DFT results

compound & space group & functional & calculated band gap [eV] \\
\hline
Sc2In2Te3Se & R-3m & r2SCAN meta-GGA & 0.00 \\
LaSbSe & P4/nmm & HSE06 hybrid DFT & 0.00 \\
InSiTe3 & P-31m & HSE06 hybrid DFT & 0.95 \\
MnScGaS4 & Pnma & r2SCAN meta-GGA & 1.26 \\